compound & space group & system & method & remark & ionization potential, lower of its 2 distinct values [eV] & highest of the 2 distinct vacuum-referenced ionization energies [eV] \\
\hline
LiTaO3 & R3c & (10-11) surface, LiNbO3-type structure, 16.9 Å slab, with a stepped cut in a cell of 5.47 × 9.09 Å at 86° & r2SCAN & may depend on the slab's thickness; the slab may have begun to change phase, so it may depend on the thickness; may be a surface state & 5.11 & 6.83 \\